First-principles data

crystal	space group	functional	result
RbCdGaF6	Imma	r²SCAN	Ga 4p electron count per atom (filled states) 0.6; occupied Ga 4p band center relative to the valence band maximum -3.47 eV; F 2p electron count per atom (filled states) 5.7; occupied F 2p band center relative to the valence band maximum -1.79 eV
Ag₁₃In₅	Pm, #6	r²SCAN	Ag 4d electron count per atom (filled states) 9.8; normalized first moment of the occupied Ag 4d projected density of states about EF -5.05 eV; In 5s electron count per atom (filled states) 1.3; normalized first moment of the occupied In 5s projected density of states about EF -6.04 eV; In 5p electron count per atom (filled states) 2.6; normalized first moment of the occupied In 5p projected density of states about EF -3.46 eV
Ca2Ag3AlSn4	P-4m2	r²SCAN	Ag 4d electron count per atom (filled states) 9.8; normalized first moment of the occupied Ag 4d projected density of states about EF -5.47 eV; Al 3p electron count per atom (filled states) 2.2; normalized first moment of the occupied Al 3p projected density of states about EF -3.99 eV; Sn 5s electron count per atom (filled states) 1.5; normalized first moment of the occupied Sn 5s projected density of states about EF -7.62 eV
Y₃Mg₃AuZn₂	P6̄2m, #189	r²SCAN	Y 4d electron count per atom (filled states) 2.5; normalized first moment of the occupied Y 4d projected density of states about EF -1.43 eV; Au 5d electron count per atom (filled states) 9.7; normalized first moment of the occupied Au 5d projected density of states about EF -5.10 eV; Zn 3d electron count per atom (filled states) 9.9; normalized first moment of the occupied Zn 3d projected density of states about EF -7.07 eV